Simulation summary

[PBEsol on HSE06 geometries] 4H-SiC, phosphorus replacing silicon complexed with a silicon vacancy (P_Si–V_Si), 4H polytype, charge 0, spin 3/2, on the hexagonal site of Si and the quasi-cubic site of Si, about Cs symmetry, nucleus: Si with 4 C at 1.83 to 1.91 Å, 1.83 Å from the atom with the most spin (remark: the isotropic part lacks core polarization): isotropic ²⁹Si hyperfine coupling a = 7.52 MHz, axial ²⁹Si hyperfine coupling b (A∥ = a + 2b) = -0.20 MHz
[DD-PBE0 on HSE06 geometries] diamond cubic Si (Fd-3m), Pd on Si's site, charge +1, spin 1/2, about C3v symmetry, nucleus: Si with 4 Si at 2.35 to 2.36 Å, 5.85 Å from the atom with the most spin, mean of 3 alike (remark: the isotropic part lacks core polarization): isotropic ²⁹Si hyperfine coupling a = -6.65 MHz, axial ²⁹Si hyperfine coupling b (A∥ = a + 2b) = -1.66 MHz